Calculated properties

Within r2SCAN, CoPd2Sc4Zn(10-10) surface (space group R-3m) (slab thickness = 6.6 Å) is found to have a surface formation energy of 1.56 J/m2.
Within r2SCAN+D3(BJ)-ATM, a neutral interstitial O atom (O_i) in Mo6Nb (space group R-3) (Nb-rich limit, 35-atom supercell) is found to have a formation enthalpy of -0.27 eV.
CuNiZr4(101) surface (space group P4/mcc) (slab thickness = 8.0 Å) was studied in HSE06, where its theoretical bandgap energy equals 0.00 eV.
Within r2SCAN, LiCu3AgZn4 (space group Imm2) is found to have a mean atomic volume of 13.2 Å³ per atom.